First-principles data

Task: estimate the rev-vdW-DF2//r²SCAN+rVV10 result for a full inhibitor layer of butylamine (bound by BuNH2 + OH* → C4H10N* + H2O) on a-Al2O3 (7.2 OH/nm²) (1.11 nm² surface unit cell, packing density 3.6 molecules/nm²) (remark: r2SCAN+rVV10 missed its lab check on layers' densities and losses; one patch of a glass that a learned potential made; some protons have moved; the full layer is unfavourable at 200 °C and 100 Pa; the slab has a lower form).
Answer: mean per-molecule reaction energy (ΔE) 0.07 eV and reaction energy for re-adsorption of the most weakly bound molecule 0.27 eV

Task: estimate the rev-vdW-DF2 result for a 2-atom Ir cluster on β-Si3N4(10-10) with 4.5 NH2 and 4.5 NH per nm² (lowest form found, unreacted with the surface) (remark: the same calculation in r2SCAN+rVV10 missed its lab check; a lower flat form between the capping groups may have been missed; rests on an intact structure that is metastable against reacting with the surface).
Answer: formation energy per atom with respect to bulk metal 3.92 eV and mean adsorption energy per atom relative to free atoms (positive = exothermic) 3.79 eV

Task: estimate the rev-vdW-DF2 result for substitutional Pt at a site 4.4 Å below the Mo(110) surface (remark: this method missed its lab check on pure metals).
Answer: substitution energy E_sub (Pt on the Mo site, elemental solid reference states) 0.34 eV

Q: What does harmonic transition-state theory on r²SCAN+rVV10//rev-vdW-DF2 give for the elementary step N2H4* + F* → NH2NH* + HF* on W(110) (remark: the same calculation in rev-vdW-DF2 missed its lab check on barriers)?
A: The 300 °C reverse rate constant per site at unit coverages, log10(k/s⁻¹) is 7.7.

Q: What does ωB97X-D3(BJ) give for gaseous InMe2(dmae) (name: (2-dimethylaminoethoxo)dimethylindium)?
A: The In partial atomic charge (Hirshfeld) is 0.55 e, the Hirshfeld partial charge on each Me ligand is -0.20 e and the Hirshfeld charge on the 2-dimethylaminoethoxo ligand is -0.15 e.

Q: What does HSE06 on r²SCAN geometries give for an O atom (bonded to 1 In and 2 Ga; 2.73 Å from the defect) at interstitial H (charge +1; as a hydroxyl; nearest metals In at 2.5 Å, In at 2.7 Å, In at 2.7 Å, In at 2.9 Å and Ga at 2.9 Å) in amorphous In-Ga-Zn-O (In:Ga:Zn = 3:2:1) (remark: such values missed their lab check; a learned potential made the glass)?
A: The ¹⁷O C_Q is 5.51 MHz.

Task: estimate the ωB97X-D3(BJ) result for gaseous GaCl3(AsH3) (name: (arsine)trichlorogallium).
Answer: Ga partial atomic charge (Hirshfeld) 0.36 e, Hirshfeld (stockholder) charge of each Cl atom -0.24 e and Hirshfeld charge on the arsine ligand 0.35 e

Task: estimate the r²SCAN+rVV10 result for (cyclopentadienyl)tris(dimethylamido)hafnium adsorbed on a full inhibitor layer of 1,2,4-triazole (bound by triazole + OH* → C2H2N3* + H2O; 3.4 per nm²), less one molecule per cell, on a-SiO2 (4.1 OH/nm²) (simulation cell cross-section 1.45 nm²) (remark: not checked against measurements; one patch of a glass that a learned potential made; the slab has a lower form).
Answer: molecular adsorption energy, E(surface + molecule) − E(surface) − E(molecule) -0.93 eV

Q: What does r²SCAN+rVV10 give for the reaction Hf(NMe2)4 → C8H23HfN4* + H* (by C-H scission; Hf(NMe2)4 = tetrakis(dimethylamido)hafnium) at a full inhibitor layer of 3-hexyne (bound by hexyne → C6H9* + ½ H2; 3.2 per nm²) on clean Ru(0001) surface (simulation cell cross-section 1.57 nm²) (remark: not checked against measurements; a product has no bond to the surface, and might desorb)?
A: The ΔE, separated reactants → adsorbed products is 0.39 eV.

Task: estimate the HSE06//r²SCAN+rVV10 result for a single Y adatom on monolayer MoS2 (remark: the same calculation in r2SCAN+rVV10 missed its lab check on barriers; the program warned about an electronic state).
Answer: adatom migration barrier for hopping in the most favourable direction 0.239 eV

Q: What does PBEsol give for Ge-substituted rutile TiO2 (1 Ge_Ti per 8-f.u. cell) (film orientation: (101), in-plane lattice: clamped to IrO2, space group: P-1, axes: ideal rutile cell, single domain, temperature: 0 K, fixed strain) (remark: the same calculation in r2SCAN+rVV10 missed its lab check; undoped rutile TiO2 comes out much too soft)?
A: The mean static dielectric constant ε0 is 145, the through-thickness static relative permittivity is 178, the static dielectric constant along a is 144, the static dielectric constant along b is 111 and the c-axis static κ is 181.

Q: What does B3LYP-D4/C-PCM with no outer waters give for the [NbO(OH)3(H2O)2] species in an aqueous medium (geometry: distorted octahedral, multiplicity: 1)?
A: The highest harmonic frequency is 3841 cm⁻¹.

Q: What does HSE06 on r²SCAN+rVV10 geometries give for layered hexagonal phase of Al0.83Sc0.17N with an yttrium cation fraction of 2.08%, constrained to stay flat (zero stress, one Al39Sc8YN48 special quasirandom structure (SQS)) (remark: not checked against measurements)?
A: The highest occupied level relative to that of the wurtzite phase, aligned at the anions is 1.33 eV and the shift of the conduction band minimum from its wurtzite-phase value, referenced to the anions is -0.28 eV.

Task: estimate the LAK on r²SCAN geometries result for an O atom (bonded to 1 In, 1 Ga and 1 Zn; to 1 In, 1 Ga and 2 Zn without the defect; 3.81 Å from the defect) at interstitial H (charge -1; as a hydroxyl; nearest metals Zn at 2.3 Å, Ga at 2.4 Å, Zn at 2.6 Å, Ga at 2.7 Å and Zn at 2.7 Å) in amorphous InGaZnO4 (remark: such values missed their lab check; a learned potential made the glass; the structure isn't a minimum in HSE06; it may ionize in a larger cell; metals trap two of the electrons, and in HSE06 such forms are almost never as stable as charge +1; includes a lasting rearrangement of the glass).
Answer: ¹⁷O C_Q 3.15 MHz

Q: What does r²SCAN+rVV10 give for single Ga atom on free-standing graphene with a six-atom vacancy (one ring removed) whose 6 edge atoms are substituted by O (remark: not checked against measurements; the atom falls into the opening, which then holds it)?
A: The trans-sheet penetration energy barrier measured from the as-landed position is 0.00 eV.

Task: estimate the PBEsol (partly with r²SCAN force constants) + T-matrix and Boltzmann transport result for Fe_Si in 3C-SiC in #216 (with 1 × 10²⁰ cm⁻³ of charge-neutral defects) (remark: the same calculation in r2SCAN missed its lab check; may not be converged in the phonon mesh; from a small supercell, whose images affect the defect strongly).
Answer: κL (300 K, boundary MFP 20 nm) 30.0 W m⁻¹ K⁻¹, κL (300 K, boundary MFP 100 nm) 68.2 W m⁻¹ K⁻¹ and κL (300 K, boundary MFP 1000 nm) 131 W m⁻¹ K⁻¹

Task: estimate the r²SCAN+rVV10 result for the reaction BH3(g) + H* → BH2* + H2(g) (exchange with a surface group; the two bonds swap partners) at a surface Si atom on H-covered Si(110) (periodic surface cell, 1.25 nm²).
Answer: ΔE_ZPE of adsorption, prior to reaction 0.13 eV and zero-point vibrational contribution to the energy of reaction, from isolated reactants to isolated products -0.09 eV

Q: What does r²SCAN+rVV10 give for Mg and Ti co-doped wurtzite Al0.67Sc0.33N (2.08% and 2.08% of cation sites, respectively) (zero stress, one Al30Sc16TiMgN48 special quasirandom structure (SQS)) (remark: this method missed its lab check)?
A: The electronic dielectric constant in the basal plane is 5.05 and the out-of-plane optical dielectric constant (parallel to c) is 5.33.

Q: What does RPBE//rev-vdW-DF2 give for EtCp adsorbed on Ir(211) (remark: the same calculation in rev-vdW-DF2 missed its lab check)?
A: The formation energy with CH4(g) and H2(g) as reference states is 6.50 eV.

Task: estimate the ωB97M-V/SMD//B3LYP-D4 result for the second transition structure in the reaction where the OH⁻ anion cleaves the Si–N bond of Si(NH2)(OH)2–NH2 (a molecular model of silicon nitride) in water (3 further explicit waters, etchant at 1 mol/L, associative path; at this point: H transfer).
Answer: Wiberg bond index of the Si–N bond to the leaving group 0.72, IAO charge on the central Si atom 1.79 e and leaving N atom charge (IAO) -1.02 e

Q: What does LDA give for a bilayer of WSSe (S-W-Se from the bottom) on WSe2 in AbA BaB stacking (sites lettered from the bottom, anions in capitals, strained to a common lattice) (remark: not checked against measurements)?
A: The interlayer distance between facing atomic planes is 2.997 Å, the electrostatic potential of the top vacuum region relative to the bottom one is 598.8 mV, the rigid-layer shear (C) mode frequency is 17.7 cm⁻¹ and the ω_LBM (rigid layers) is 28.9 cm⁻¹.

Q: What does scalar-relativistic r²SCAN give for a two-atom system of uncharged Ni and Hf in free space (unrestricted formalism, lowest electronic state obtained)?
A: The twice the total spin projection (2S_z) at 0.7 Å is 4, the twice the total spin projection (2S_z) at 0.8 Å is 2, the twice the total spin projection (2S_z) at 0.9 Å is 2, the twice the total spin projection (2S_z) at 1 Å is 2, the twice the total spin projection (2S_z) at 1.4 Å is 2 and the twice the total spin projection (2S_z) at 1.5 Å is 2.

Task: estimate the PBE0-D4//rev-vdW-DF2 result for solid Hf(C8H11)2Cl2 (C8H11 has SMILES Cc1c[c-](C)cc1C) (molecular crystal, space group C2/c, Z = 2 in the primitive cell, hypothetical structure based on the Zr analogue) (remark: the same calculation in rev-vdW-DF2 missed its lab check on differences between like compounds).
Answer: ΔE_sub (static, no vibrations) 114.3 kJ/mol, approximate solid-to-gas enthalpy change at 298 K (static energy change − 2RT) 109.3 kJ/mol and D4 dispersion correction to the static sublimation energy 118.8 kJ/mol

Task: estimate the ωB97M-V//ωB97X-D3(BJ) result for the gas-phase dissociation Ir(MeCp)(CO)2⁺ → Ir(CO)2⁺ + MeCp (remark: not checked against measurements; a ground state's spin is unsure).
Answer: energy change on dissociation at 0 K 5.31 eV

Task: estimate the PBEsol + Kubo-Greenwood result for structurally amorphous Co80Si20 (melt-quenched, begun with parallel moments, atoms at rest) (remark: this method missed its lab check on glasses; a learned potential made the glass).
Answer: residual resistivity of one spin channel alone (spin parallel to the starting moments) 140 μΩ cm and residual resistivity of one spin channel alone (spin antiparallel to the starting moments) 270 μΩ cm

Q: What does RPBE on rescaled rev-vdW-DF2 geometries give for the MnP-type RhSi(011) slab with one I-for-Si substitution 1.4 Å from its Si-terminated surface (b < a < c setting) (remark: the same calculation in rev-vdW-DF2 missed its lab check on pure metals; metastable, as the impurity lies over 1 eV lower away from the site; reference state: a whole plane shifted sideways, so it may depend on the slab's size)?
A: The seg. energy (ref. like site at depth 4.2 Å, negative favors this site) is -0.11 eV.

Q: What does harmonic transition-state theory on rev-vdW-DF2 give for the decomposition of adsorbed CHCHCC to adsorbed CHCHC and adsorbed atomic carbon over the Mo/N-terminated (001) surface of β-Mo2N (remark: this method missed its lab check on barriers; a much lower path may exist)?
A: The log10 of the forward rate constant in s⁻¹ at 200 °C is -0.2, the log10 of the forward rate constant in s⁻¹ at 300 °C is 2.0, the log10 of the forward rate constant in s⁻¹ at 400 °C is 3.7 and the 300 °C reverse rate constant per site at unit coverages, log10(k/s⁻¹) is -1.4.

Q: What does ωB97M-V//ωB97X-D3(BJ) give for the gas-phase dissociation ZrCl3(OiPr)⁺ → ZrCl3 + OiPr⁺ (rearranged) (remark: not checked against measurements)?
A: The energy change on dissociation at 0 K is 0.53 eV.

Q: What does RPBE on rescaled r²SCAN geometries give for a freestanding [110]-oriented nanowire, 0.49 nm in diameter, of cubic IrAl in #221 (6-atom Al3Ir3 repeat unit) (remark: this method missed its lab check on elements' work functions; counted from a Fermi level inside its gap)?
A: The work function is 4.47 eV.

Q: What does r²SCAN+rVV10 give for a C atom (in C3H10AlN; bonded to 3 H and N; one of 3 alike) of reacted AlH3(NMe3) (split into C3H11AlN (on Ni and Si) and H (on Si)) on clean NiSi(010) (Pnma setting, b the shortest axis) (0.89 nm⁻² coverage) (remark: the thin slab distorts; the surface is metastable, as it has a lower form; other products may be lower)?
A: The interatomic distance between bonded C and H atoms is 1.09 Å, the interatomic distance between bonded C and N atoms is 1.48 Å and the height h above the top non-H atom of the adsorbate-free slab is 3.7 Å.

Q: What does transition-state theory on r²SCAN+rVV10 give for the reaction Si-CH3 + HCl → Si-Cl + CH4 of one molecule with one Si-CH3 bond in OSG network (SiCOH) of composition Si27C18O45H54 with 1.5 silicon atoms per CH3 group (scission of one 1.83 Å bond chosen for its low-lying transition state, with 3 O and 1 C around the attacked silicon and 3 H and 1 Si around the leaving carbon, whose other bonds lie 111°, 111° and 111° from it) (remark: not checked against measurements; the glass is a bond-switching model; may be several orders of magnitude too high; no tunnelling or back reaction)?
A: The log10 of the reaction rate constant k in s⁻¹ at 25 °C, starting from the molecular precursor state beside the bond is -15.0 and the log₁₀ of the pseudo-first-order rate constant per bond in s⁻¹, in equilibrium with gas at 1 bar and 25 °C is -19.0.

Q: What does r²SCAN+rVV10//rev-vdW-DF2 give for HI on Si-terminated NiSi2(111) (remark: the same calculation in rev-vdW-DF2 missed its lab check; some starts fell apart, so it may be short-lived)?
A: The adsorbate binding energy (negative = attractive) is -0.27 eV.